First-principles data

monoclinic HfO2, complex of an O vacancy defect and a substitutional Sc impurity at the Hf site (VO–ScHf), on the O site with 3 Hf neighbours at a mean 2.08 Å, net spin 1 μB at charge 0 and 0 μB at charge -1, in a metastable form at charge -1; hybrid DFT (HSE06) (remark: such values missed their lab check); Franck–Condon energy EFC in final charge state 0, from the ground-state geometry of initial charge state -1 1.01 eV; Huang–Rhys factor on the q = 0 potential energy surface, starting from the q = -1 structure 28; effective harmonic phonon energy of the q = 0 potential energy curve in the 0/-1 configuration coordinate diagram 29 meV; Franck–Condon energy EFC in final charge state -1, from the ground-state geometry of initial charge state 0 0.94 eV; Huang–Rhys factor on the q = -1 potential energy surface, starting from the q = 0 structure 27; effective harmonic phonon energy of the q = -1 potential energy curve in the 0/-1 configuration coordinate diagram 28 meV